Calculations on the (111) surface of L12 Au3Ag in Pm-3m (9.4 Å film) with r2SCAN meta-GGA (remark: doubtful) yield an electronic DOS in a window of about ±0.2 eV centered on the Fermi energy of 0.240 states/eV per atom. Calculations on In2GaAlO6 in R3 with DFT (PBE) yield a V/N of 11.0 Å^3/atom. With DFT (PBE), we obtain for Fe3Co2Pt in P4/mmm a minimum optical phonon frequency ω_min at the Γ point (imaginary modes negative) of 77.16 cm-1. With DFT-LDA, we obtain for a (110) slab of vanadium nitride (VN) in F-43m (4.6 Å slab) a WF of 4.64 eV. In the lab, VN (Fm-3m) shows a work function of 3.56 eV. Calculations on an isolated sheet of ordered In0.5Ga0.5Te in Pm (2-layer) with PBE+D3(BJ) (remark: doubtful) yield an EA of 4.09 eV. With DFT-LDA, we obtain for the (10-10) surface of wurtzite MgTe in P63mc (12.0 Å film) a calculated lowest direct band-gap energy E_dir of 2.256 eV. Experimentally, bulk MgTe (β, wurtzite, P63mc) has a band gap of 3.49 eV (direct). Calculations on Mg2PbO4 in Fd-3m with DFT-LDA yield a bulk modulus K of 146 GPa. Calculations on a (100) slab of BaBiO2Cl in Cmcm (8.7 Å slab) with DFT-LDA yield a mean nearest-neighbor separation of 2.395 angstrom, a height difference between the highest and lowest nuclei in the film of 8.547 angstrom and a minimum distance between any two atoms of 2.063 angstrom.